| compound | symmetry | case | method | remark | result |
|---|---|---|---|---|---|
| ordered ZrTe0.5Se1.5 | - | 2D form | GGA-PBEsol | - | mean distance to the nearest neighbour 2.709 Å; height between the outermost atoms 3.779 Å; lattice constant a 7.527 Å; mean distance from Te to its 3 nearest neighbours 2.879 Å; mean distance from Se to its 3 nearest neighbours 2.675 Å |
| In4CdZnO8 | F-43m, no. 216 | - | PBE+D3(BJ) | doubtful: it includes the strain energy of another functional's geometry | formation energy -1.5 eV/atom |